| Formula | Space group | System | Method | Remark | Result |
|---|---|---|---|---|---|
| gas-phase ion-pair formation e⁻ + SiHEt2 → SiHEt⁻ + C2H5⁺ + e⁻ | - | - | CCSD(T)//ωB97X-D3(BJ) | not checked against measurements | thermochemical threshold at 0 K 9.84 eV |
| pristine W(100) | - | one impact of a neutral 8 eV He atom, normal incidence, impact parameters 1.81 and 1.89 Å to two top-layer W atoms, slab at 0 K, depth measured from the topmost host atom, positive inward | r2SCAN molecular dynamics | one trajectory, not a mean | ΔE_pot at 111.9 fs 1.05 eV |
| isolated neutral Rh–Pb diatomic system | - | lowest state found, referenced to the free atoms | scalar-relativistic ωB97M-V | not checked against measurements | pair potential V(r) at r = 0.4 Å 8234.4 eV; pair potential V(r) at r = 0.45 Å 5751.3 eV; pair potential V(r) at r = 0.5 Å 4144.1 eV; pair potential V(r) at r = 0.6 Å 2307.7 eV; pair potential V(r) at r = 0.7 Å 1335.8 eV; pair potential V(r) at r = 0.8 Å 790.1 eV |
| lanthanum-doped tetragonal ZrO2 (P42/nmc) with a dopant cation fraction of 6.25%, compensating oxygen vacancies at a site fraction of 1.56% and the dopants filling neighboring cation planes one by one along the polar phase's c direction | - | Zr30La2O63 supercell, zero stress | HSE06 on r2SCAN+rVV10 geometries | not checked against measurements | E_HOMO − E_HOMO(polar Pca2_1 phase), anion-aligned -0.06 eV; lowest unoccupied level relative to that of the polar Pca21 phase, aligned at the anions 0.45 eV |
| HfZrO4 | Pc | vacancy of O next to interstitial H, polar orthorhombic phase, Hf and Zr in alternate (001) planes, charge +1, at a 3-fold site of O, C1 symmetry, local vibrational mode: the 2nd highest of 3 | r2SCAN meta-GGA | the H fills the vacancy; the structure may be metastable in r2SCAN | kinetic energy distribution (KED) fraction for the H atom in the defect 0.93 |
| gaseous InCl2(AsH3) | - | name: (arsine)dichloroindium | binary-encounter-Bethe (BEB) theory on Hartree-Fock orbitals with an ωB97M-V threshold | not checked against measurements | peak electron-impact TICS 15.1 Å²; position of the maximum in the electron ionisation cross-section 67 eV |
| gas-phase dissociation SnH(OMe)3 → SnH(OMe)2 + OCH3 | - | - | PBE0-D3(BJ)//ωB97X-D3(BJ) | not checked against measurements | bond dissociation energy at 0 K 3.02 eV |
| orthorhombic ZrAl | Cmcm | aluminum vacancy (VAl) | PBEsol + transition-state theory with r2SCAN vibrations | the same calculation in r2SCAN missed its lab check on diffusion in compounds; a lower path may exist | lg D of the migrating defect in the [010] direction (b axis), D in cm² s⁻¹, 300 °C -40.1 |
| gas-phase reaction BH2(NMe2) → BH2 + NMe2 | - | - | PBE0-D3(BJ) | - | B-L bond length in the reactant (L = leaving ligand, bound through N) 1.384 angstrom; total WMBO to the leaving ligand 1.45; k_rel (relaxed force constant) of the bond undergoing dissociation 692 N/m; atoms-in-molecules (AIM) charge on the leaving ligand in the reactant -0.69 e; non-ZPE-corrected dissociation energy to fragments in their unrelaxed geometries 571 kJ mol⁻¹ |
| the gas-phase dissociation guan → (CH3)2CHNC(N(CH3)2)NC(CH3)2 + H | - | parent molecule: the neutral radical of the N,N'-diisopropyl-2-dimethylamidoguanidinato ligand | B2GP-PLYP-D3(BJ)//ωB97X-D3(BJ) | not checked against measurements | bond dissociation energy at 0 K 0.93 eV |
| (0001)-oriented β-Si3N4 with surface concentrations of 6.0 × 10¹⁴ NH2/cm² and 6.0 × 10¹⁴ NH/cm² | - | N atom (in C2H10HfN3; bonded to 2 H and Hf; one of 2 alike) of the adsorbed product of the step N-Hf(NH2)(NMe2)2* + NH3 → N-Hf(NH2)2(NMe2)* + HNMe2 (earlier: Hf(NMe2)4 binds at N-H and loses NMe2 as HNMe2, then NH3 replaces the grafted group's NMe2 with NH2, releasing HNMe2), surface coverage 0.67 nm⁻² | HSE06 ΔSCF on r2SCAN+rVV10 geometries | its lab check passed, but had no case like this; the product may have lower forms | BE(N 1s) relative to E_vac of the surface prior to adsorption (single-line experimental calibration) 401.00 eV; N 1s binding energy shift relative to the substrate peak 0.56 eV |
| InGaZnO4 | P2/m | interstitial O, Ga and Zn ordered in rows, charge -1, spin 1/2, about Cs symmetry, nucleus: O with 1 Ga at 1.82 Å, 1 O at 2.08 Å, 2 Zn at 2.15 to 2.17 Å and 1 In at 2.31 Å, 2.08 Å from the atom with the most spin | HSE06 hybrid DFT | this charge is never the stable one; the state is in doubt | principal component of A(¹⁷O) with the smallest absolute value -19.6 MHz; intermediate-magnitude principal value of the ¹⁷O hyperfine tensor -19.7 MHz; oxygen-17 hyperfine interaction tensor eigenvalue farthest from zero -246 MHz; core spin-polarisation contribution to A_iso(¹⁷O) 65.1 MHz |
| gas-phase reaction Si(CH3)3(NHSi(CH3)3) + cyclo[OSiH2OSiH2OSiH2] → Si(CH3)3(NHSiH2OSiH2OSiH2OSi(CH3)3) | - | second reactant: a molecular model of a siloxane ring of three Si; surface modeled: silica | r2SCAN-D4//ωB97X-D3(BJ) | not checked against measurements | enthalpy of activation at 298 K (singlet pathway, from separated reactants) 105.0 kJ mol⁻¹ |
| 4H-SiC | P63mc | Mn on Si's site, in its lowest form at each charge | DD-r2SCAN | not checked against measurements | ΔV_rel (q = +1, E_F = E_V) 1.4 Å3; defect relaxation volume in charge state +1 at E_F = E_CBM 1.9 Å3; linear strain dependence of the formation energy under in-plane biaxial tension on (001), defect charge +1, Fermi level pinned at the valence band edge -73 meV/%; dE_f/dε (uniaxial stress ∥ [100], tensile ε > 0, q = +1, E_F = E_VBM) -29 meV/% |
| HBr-mediated W–O bond scission in the WO3 model cluster WO2(OH)-OWO2OH in water | - | 3 additional explicit water molecules, 1 M preassociated etchant, incoming ligand binds to the metal first | ωB97M-V/C-PCM//B3LYP-D4 | this method missed its lab check; includes the metal's uptake of water; the metal may hold too few waters; forms with a further bridge, which can be much lower, were left out | reactant-complex free energy at 25 °C, referenced to the free reactants -38.0 kJ mol⁻¹; first transition-state free energy referenced to the reactants at infinite separation (tungsten–bromine bond formation, 25 °C) 6.6 kJ mol⁻¹; ΔG(separated reactants → intermediate) at 25 °C, with the bond still intact and a new ligand other than water on the metal -61.0 kJ mol⁻¹; relative free energy of TS2 at 25 °C (W-O cleavage, separated reactants taken as zero) -19.7 kJ mol⁻¹; G(product complex) − G(separated reactants) at 25 °C -39.8 kJ mol⁻¹ |
| amorphous SiO2 surface bearing 4.1 OH groups per nm² | - | bis(ethylbenzene)molybdenum adsorbed on a full inhibitor layer of trimethoxy(propyl)silane (bound by Si(nPr)(OMe)3 + H* → SiC5H13O2* + CH4O; 2.8 per nm²), 1.45 nm² slab cell, gas phase at 10 Pa | transition-state theory on rev-vdW-DF2//r2SCAN+rVV10 | not checked against measurements; one patch of a glass that a learned potential made; the slab has a lower form; with estimated vibrations | log10(θ) at adsorption-desorption equilibrium for the intact molecule, 250 °C, reactions ignored -9.4 |